Simulation summary

reaction Ni(iPr-amd)2* → Ni(iPr-amd)* + iPr-amd* on Ni/Si-terminated NiSi(010) (axes b < a < c), iPr-amd: N,N'-diisopropylacetamidinate / RPBE//rev-vdW-DF2 (remark: this method puts whole depositions too far uphill; the surface itself rearranges; may include a sideways shift of the top layer, which this method favours) / surface reaction energy ΔE, each adsorbate in its own cell: -2.90 eV
the gas-phase dissociation Zr(iPr)Cl3 → Zr(iPr)Cl2 + Cl / CCSD(T)//ωB97X-D3(BJ) (remark: not checked against measurements) / energy required to break the bond at T = 0 K: 5.07 eV
InAs (F-43m), under [110] uniaxial compressive stress / PBEsol (remark: past the first instability in r2SCAN) / compressive Cauchy stress at a compressive strain of 14%: 11.9 GPa / compressive Cauchy stress at a compressive strain of 16%: 13.0 GPa / compressive Cauchy stress at a compressive strain of 16.6%: 13.2 GPa / compressive Cauchy stress at a compressive strain of 18%: 12.7 GPa
wurtzite ZnO (P63mc), Al-for-Zn substitution next to an Ag-for-Zn substitution, global-minimum configuration found for each charge state / HSE06 (remark: not checked against measurements) / (+1/0) charge transition level above the VBM at -1.5% hydrostatic volume change: 0.772 eV / (+1/0) charge transition level above the VBM at +1.5% hydrostatic volume change: 0.774 eV / ε(+1/0) − E_VBM at +2% biaxial (001) strain: 0.898 eV / (+1/0) charge transition level above the VBM at -1% strain under uniaxial stress along [100], most favorable defect orientation: 0.749 eV / (+1/0) charge transition level above the VBM at +1% strain under uniaxial stress along [100], most favorable defect orientation: 0.785 eV
hydroxylated monoclinic HfO2(-111), with 2.3 terminal OH, 2.3 bridging OH and 2.3 H2O per nm², O atom (in C5H7O2; bonded to C, and to Hf of the surface) of reacted acetylacetone (enol) (split into C5H7O2 (on Hf) and H (on O)), coverage 0.76 per nm² / r2SCAN ΔSCF on r2SCAN+rVV10 geometries (remark: not checked against measurements; other products may be lower) / ΔBE(O 1s) relative to gas-phase acacH (O bonded to C): -0.83 eV / initial-state part of the O 1s shift (relative to O bonded to C in gaseous Hacac): 0.47 eV / final-state (screening) contribution to the O 1s core-level binding-energy shift relative to O bonded to C in gaseous Hacac: -1.30 eV
SiH3N(CH3)2 adsorbed on Si-terminated C54-TiSi2(111) precovered with 3.9 (Cp) per nm², simulation cell of 1.82 nm² in the surface plane / r2SCAN+rVV10//rev-vdW-DF2 (remark: the layer has a lower arrangement that the search missed; a rough estimate, and no saddle; the path's top lies elsewhere) / energy required to push the molecule through the adsorbed layer, relative to the gas: 1.28 eV
SiHBr3_ads → SiBr3_ads + H_ads on silicon-terminated Mo5Si3(110) / harmonic transition-state theory on rev-vdW-DF2 (remark: this method missed its lab check on barriers; the saddle is mainly another motion than the bond's breaking) / log10(kf/s⁻¹) at 200 °C: 11.8 / log10(kf/s⁻¹) at 300 °C: 11.9 / log10(kf/s⁻¹) at 400 °C: 12.0 / base-10 logarithm of the per-site reverse rate constant in s⁻¹ at 300 °C and unit coverages: 0.1 / log10 γ at 300 °C, γ = reaction probability per gas-surface collision: -0.5
bare (111)-oriented aluminum surface, C atom (in C6H5CoO; bonded to H, 2 C and Co; one of 5 alike) of the adsorbed product of the step CoCp(CO)2 → Co(C5H5)(CO)* + CO*, adsorbed at an areal density of 0.91/nm² / RPBE ΔSCF on r2SCAN+rVV10 geometries (remark: not checked against measurements; the product may have lower forms; a charge-transfer final state, so the main line may lie higher) / core-level C 1s binding-energy shift (relative to C bonded to H, 2 C and Co in gaseous CoCp(CO)2, after adding the adsorbate-free surface's work function): -1.92 eV
non-crystalline In–Ga–Zn oxide with [In]:[Ga]:[Zn] = 2:1:2, O atom (neighbours In at 2.06 Å (which has 4 O), In at 2.10 Å (6 O), In at 2.23 Å (5 O); 2.81 Å from the defect) at interstitial H (charge -1; as H on metal; nearest metals Zn at 1.6 Å, In at 1.9 Å, Ga at 3.4 Å, Zn at 3.5 Å and Zn at 3.5 Å) / HSE06 on r2SCAN geometries (remark: such values missed their lab check; a learned potential made the glass; usually not the lowest form at this charge) / C_Q (e²qQ/h) of ¹⁷O: 2.89 MHz / EFG asymmetry parameter η: 0.17
polar orthorhombic (Pca21) ZrO2 with Ba on 6.25% of the cation sites and W on 6.25% of the cation sites, stress-free, one quasi-random Zr28Ba2W2O64 cell, uniform polarization reversal with oxygen crossing the cation planes, through Pbcm / r2SCAN+rVV10 (remark: not checked against measurements) / ferroelectric switching barrier: 101.7 meV per formula unit / E_reversed − E_initial (dopants fixed in place): -2.3 meV per formula unit / ferroelectric polarization Ps along c, half of the total reversal 2P_s: 76.6 μC/cm2
reaction SiH4* → SiH3* + H* on Si-terminated CoSi2(111) precovered with 0.7 iPr-dad per nm², 1.49 nm² cell, iPr-dad: 1,4-diisopropyl-1,4-diazabutadiene / harmonic transition-state theory on optB88-vdW//rev-vdW-DF2 (remark: the same calculation in rev-vdW-DF2 missed its lab check on clean surfaces' barriers; DFT didn't follow the whole path) / log10(kf/s⁻¹) at 200 °C: 7.5 / log10(kf/s⁻¹) at 300 °C: 8.3 / log10(kf/s⁻¹) at 400 °C: 8.8 / base-10 logarithm of the per-site reverse rate constant in s⁻¹ at 300 °C and unit coverages: 2.4 / common logarithm of the reaction probability per surface collision from the gas phase at 300 °C, layer blocking not included: -2.7
non-crystalline In–Ga–Zn oxide with [In]:[Ga]:[Zn] = 1:4:1, O atom (neighbours Ga at 1.85 Å (which has 5 O), Ga at 1.87 Å (5 O), Ga at 1.99 Å (5 O)), defect-free, melt-quenched sample 5, broadened by 1 eV, energy scale aligned to the experimental peak of ZnO / r2SCAN with a full core hole (remark: such values missed their lab check; a learned potential made the glass) / O K-edge onset energy (σ = 0.25 Mb): 532.73 eV / O K-edge XAS intensity-weighted average energy (IWAE, 528–548 eV): 538.81 eV / O K-edge NEXAFS peak position (1st of 3): 534.7 eV / energy position of oxygen K-edge XANES peak 2 of 3: 538.1 eV / O K-edge XAS peak energy E_peak (3rd of 3): 540.2 eV
alpha-quartz SiO2 (P3221), Zr on Si's site next to Zr on Si's site, net spin 0 μB at charge 0 and 1 μB at charge -1, in a metastable form at charge -1 / HISS (remark: the same atoms are lower as another defect; the pair isn't bound at some charges; one vibration describes it poorly; such values missed their lab check) / HR factor, q = 0, starting at the q = -1 geometry: 84 / effective mode energy in charge state 0, one-dimensional 0/-1 configuration coordinate: 14 meV / HR factor, q = -1, starting at the q = 0 geometry: 60 / effective mode energy in charge state -1, one-dimensional 0/-1 configuration coordinate: 18 meV / 0 K emission peak width (FWHM) for capture of a VBM hole by the -1 charge state: 0.54 eV
a Si dangling bond (backed by three Si) near the interface of HfSiO4 on Si(001), 0.5 Å into the Si from interface 2, the lower (001) face of Si against HfSiO4, total charge 0, reaction: Si• + HCl → Si-Cl + H / RPBE (remark: one path at one site in one model; the released atom ends up bonded, not free; not checked against measurements) / reaction energy: -1.16 eV
aqueous [Fe(NO3)2(H2O)3], pentagonal bipyramidal, quintet, ligand bound by 4 O; ligand, in any protonation state: nitrate / B3LYP-D4/C-PCM with 12 explicit outer waters / average Fe–O(ligand) bond length: 2.309 Å / average Fe–Ow bond distance: 2.128 Å / number of hydrogen bonds accepted from the solute by outer-shell water molecules: 6 / total number of HBs accepted from the outer solvating waters: 6
Ni3Si (Pm-3m), Ta-for-Ni substitution, element-rich limits at μi = μi(pure element) or where a vacancy formation energy reaches zero, other compounds neglected / r2SCAN (remark: not checked against measurements) / dissolution energy of Ta from bulk Ta (Ni-rich): 1.05 eV / dissolution energy of Ta from bulk Ta (Si-rich): 0.47 eV